Calculated properties

NaAgPbCdCl6 (R3) | DFT (PBEsol) | static k value: 11.4